Simulation summary

ZrPtAs2Cl2 (P2/m, no. 10), under 1.5 GPa pressure by PBE -> density of states within about 0.2 eV of the Fermi level 0.372 states/eV per atom
Sr3Hf3In2C2 (P-4m2, no. 115) by PBEsol -> formation energy -0.01 eV/atom